Simulation summary

| Formula | Symmetry | Functional | Calculated band gap [eV] | expt. |
|---|---|---|---|---|
| beta-LiAl | Fd-3m | r2SCAN meta-GGA | 0.0 | band gap = 0 eV (NaTl type, metallic, no gap) |